Simulation summary

Formula & Symmetry & System & Functional & Remark & Formation energy [eV] \\
\hline
MgCu2SiS2Se2 & C2 & neutral Mg interstitial, 32-atom cell, from the pure elements & HSE06 & - & 1.3 \\
RbKAuSb & Ama2 & neutral potassium on the gold site, pure-element reservoirs, 32-atom supercell & PBEsol & - & 1.0 \\
TiRuSi & Pnma & neutral titanium on the silicon site, pure-element reservoirs, 24-atom supercell & PET-OMat-S (machine-learned potential) & - & 2.0 \\
HfZr3Sb2P2 & P3m1 & neutral Zr vacancy (site 1 of 3), 32-atom cell, from the pure elements & MACE-MPA-0 (machine-learned potential) & - & 3.1 \\
BaPdN & P42/mmc & neutral N vacancy, 24-atom cell, from the pure elements & mBEEF & doubtful: it includes the strain energy of another functional's geometry & 1.7 \\
PtNi4CuAl6 & P4mm & neutral Ni vacancy (site 3 of 4), 24-atom cell, from the pure elements & AM05 & doubtful: it includes the strain energy of another functional's geometry & 1.3 \\
LaPO$_4$ & P2$_1$/c & neutral hydrogen in an interstitial position, pure-element reservoirs, 24-atom supercell & MACE-MPA-0+D3(BJ) (machine-learned potential) & - & 0.9 \\
In5AlAs2Sb4 & Pm & neutral In-on-Sb antisite (site 1 of 4), 24-atom cell, from the pure elements & PBEsol & doubtful & 1.4 \\
AgCu7 & Cmmm & neutral Ag-on-Cu antisite (site 2 of 3), 32-atom cell, Cu-rich & r²SCAN+SOC & doubtful: it includes the strain energy of another functional's geometry & 0.0 \\
Ti$_2$MoAu & Fm$\bar{3}$m & neutral titanium vacancy, pure-element reservoirs, 32-atom supercell & r²SCAN+SOC & doubtful: it includes the strain energy of another functional's geometry & 2.7 \\
SnGe11 & R3 & neutral Ge vacancy (site 4 of 7), 48-atom cell, Sn-rich & r²SCAN+SOC & doubtful: it includes the strain energy of another functional's geometry & 2.6 \\
MgFe$_3$C & Pm$\bar{3}$m & neutral magnesium vacancy, pure-element reservoirs, 35-atom supercell & PBEsol & - & 2.7 \\
Sc2IrCrO8 & Cmmm & neutral Ir-on-Sc antisite, 24-atom cell, from the pure elements & PBEsol & doubtful & 5.9 \\
Cd$_6$HgS$_3$Te$_4$ & R3m & neutral sulfur vacancy (site 3 of 3), pure-element reservoirs, 42-atom supercell & PET-MAD-S 1.6 (machine-learned potential) & - & 2.9 \\
Rh$_2$Pt$_7$ & P$\bar{3}$1m & neutral platinum vacancy (next to 10 Pt and 2 Rh), supercell size: 27 atoms, chemical potential limit: Rh-rich & r²SCAN+D3(BJ)-ATM & - & 0.8 \\
SrCa2Au & P4mm & neutral Au-on-Ca antisite (next to 4 Au, 8 Ca and 1 Sr), 32-atom cell, from the pure elements & LDA & doubtful: it includes the strain energy of another functional's geometry & 0.4 \\
Ta$_3$WTi$_2$C$_6$ & P$\bar{1}$ & neutral tantalum on the titanium site, pure-element reservoirs, 24-atom supercell & r²SCAN+SOC & doubtful: it includes the strain energy of another functional's geometry & 0.8 \\
In$_2$B$_2$As$_3$Sb & Cm & neutral indium on the antimony site, pure-element reservoirs, 48-atom supercell & HSE06 & doubtful: it includes the strain energy of another functional's geometry & -0.4 \\
La$_2$Y$_4$Sn$_3$O$_2$ & I4/mmm & neutral oxygen vacancy, pure-element reservoirs, 33-atom supercell & HSE06 & doubtful: it includes the strain energy of another functional's geometry & 6.5 \\
Al2Te3 & I41md & neutral Te vacancy (2-fold site), 40-atom cell, Te-rich & r²SCAN & - & 2.8 \\
MgHf$_{12}$Al$_3$ & P4/mmm & neutral hydrogen in an interstitial position, pure-element reservoirs, 32-atom supercell & PET-MAD-S 1.6 (machine-learned potential) & - & -0.7 \\
MoReS$_3$Se & Cm & neutral molybdenum on the rhenium site (next to 6 S), pure-element reservoirs, 24-atom supercell & OFR2 & doubtful: it includes the strain energy of another functional's geometry & -1.8 \\
Ti$_6$ZnAs$_2$ & P31m & neutral arsenic vacancy, pure-element reservoirs, 54-atom supercell & WC & doubtful: it includes the strain energy of another functional's geometry & 4.5 \\
Y$_3$RhPd$_2$InSn$_2$ & Cm & neutral palladium on the yttrium site (site 1 of 2), pure-element reservoirs, 27-atom supercell & r²SCAN & - & 2.4 \\